DFT results

Calculations on InAlB2P4 (No. 25) with PET-OMat-S (machine-learned potential) yield a lowest q = 0 optical phonon frequency ν_opt (minus sign if imaginary) of 87.32 cm^-1.

With DFT (r2SCAN), we obtain for CaYZn2Ge2 (No. 164) a B0 of 69 GPa.

With r2SCAN+SOC, we obtain for Nb2Ru2CN (Pm) a density of states within about 0.2 eV of the Fermi energy of 0.549 states/eV per atom.

With hybrid DFT (HSE06), we obtain for PbZn3SSe3 (Pmm2) a computed band gap of 1.42 eV.

Calculations on c-TiS2 (-1.5% (110) biaxial strain) with GFN1-xTB (tight binding) yield a computed lowest direct band-gap energy E_dir of 0.178 eV.

Calculations on Ga2Se2Te (R-3m) (+0.5% biaxial strain in the (0001) plane) with hybrid DFT (HSE06) yield a density of states within about 0.2 eV of the Fermi energy of 0.205 states/eV per atom.

With PBEsol+DMFT, we obtain for Nb2O2IBr3 (No. 1) a largest local d moment surviving at long times in the paramagnet of 0.059 μB and a maximum instantaneous local moment of a d shell of 1.507 μB.

With hybrid DFT (HSE06), we obtain for CaPtZnAl2 (I4mm) a B0 of 75 GPa.

With DFT (r2SCAN), we obtain for CdBe4S2Se3 (No. 44) (+3% [010] uniaxial strain) a static dielectric constant κ of 8.8.

With SCAN, we obtain for MgAgSe2O6 (No. 12) (+2.4% [100] uniaxial strain) a computed band gap of 0.00 eV.

With DFT-PBEsol, we obtain for Cd2YAsO6 (R3) a B0 of 158 GPa.

Calculations on Rb3YCl6 (No. 148) with hybrid DFT (HSE06) yield a formation energy per atom of -2.31 eV atom⁻¹.